DFT results

With DFT-PBEsol, we obtain for the Va(Bi)⁰ defect in BiFeO4 (Cmmm) (24-atom simulation cell) a DOS within ~0.4 eV of EF of 0.491 states/eV per atom, a spin polarization around the Fermi energy of -13.10 %, a total spin magnetic moment of the cell of 9.972 μB and a maximum spin magnetic moment on a single atom of 1.993 μB.
Calculations on Al substituting for Ga in LaPd2Ga (R-3m) (1 in 8) with DFT-r2SCAN yield a DOS within ~0.4 eV of EF of 0.531 states/eV per atom.
With MACE-MPA-0 (machine-learned potential), we obtain for the Va(Co)⁰ defect in CoCuSn2 (P-6m2) (32-atom cell, chemical potentials of the pure elements) a defect formation energy of 0.46 eV.
With DFT-r2SCAN, we obtain for the (100) surface of Ba2TiSe4 (I4/mmm) (4.9 Å film) an average nearest-neighbor distance of 2.699 Å, a distance between the top and bottom atomic planes of the slab of 3.693 Å and a shortest nearest-neighbor distance of 2.409 Å.